{"compound": "Cu5Au6As", "space_group": "Immm", "method": "r2SCAN", "electrons per atom (filled shells, Cu 3d)": 9.8, "band centre from the Fermi level (filled shells, Cu 3d) [eV]": -2.47, "electrons per atom (filled shells, Au 5d)": 9.7, "band centre from the Fermi level (filled shells, Au 5d) [eV]": -4.75, "electrons per atom (filled shells, As 4s)": 1.9, "band centre from the Fermi level (filled shells, As 4s) [eV]": -10.93}
{"compound": "Sb3NS3", "space_group": "P63/m", "method": "r2SCAN+rVV10", "volume [Å³ per atom]": 24.9}
{"compound": "In4AuSr", "space_group": "Pmma, orthorhombic", "method": "r2SCAN", "unscreened plasma energy of free electrons [eV]": 4.75, "least unscreened plasma energy over polarisations [eV]": 4.45, "lowest plasmon [eV]": 10.62, "plasmonic quality −ε1/ε2 at 633 nm": 0.50, "sunlight absorbed by an opaque piece [%]": 27, "daylight through a 10 nm film [%]": 16}
{"compound": "TlAc(SeO3)2", "space_group": "R-3", "method": "HSE06", "computed least direct gap [eV]": 5.03, "computed band gap with spin-orbit coupling [eV]": 4.67, "computed least direct gap with spin-orbit coupling [eV]": 4.75}
{"compound": "RbAg2TiF8", "space_group": "P-1", "method": "r2SCAN", "field gradient Vzz (Rb) [×10²¹ V/m²]": 7.57, "field gradient's asymmetry (Rb)": 0.81, "quadrupole coupling size (Rb) [MHz]": 24.4, "highest NQR line (Rb) [MHz]": 13.5, "field gradient Vzz (Ag) [×10²¹ V/m²]": 5.79, "field gradient's asymmetry (Ag)": 0.32}
{"compound": "C14H8ClCuN5O4", "space_group": "Cc, monoclinic", "method": "r2SCAN+rVV10", "field gradient Vzz (Cu) [×10²¹ V/m²]": -9.13, "field gradient's asymmetry (Cu)": 0.05, "quadrupole coupling size (Cu) [MHz]": 48.6, "highest NQR line (Cu) [MHz]": 24.3, "field gradient Vzz (Cl) [×10²¹ V/m²]": -0.44, "field gradient's asymmetry (Cl)": 0.98}
{"compound": "Bi2BrF5", "space_group": "Immm, orthorhombic", "method": "r2SCAN + spin-orbit coupling", "r2SCAN gap with the coupling [eV]": 3.00}
{"compound": "Sn2CrSr3O9", "space_group": "C2/m, monoclinic", "system": "119Sn nuclear gamma resonance (NGR) spectrum", "method": "r2SCAN", "isomer shift against CaSnO3 or SnO2 (Sn) [mm/s]": -0.03, "quadrupole splitting (Sn) [mm/s]": 0.23, "field gradient Vzz (Sn) [×10²¹ V/m²]": -2.72, "field gradient's asymmetry (Sn)": 0.25}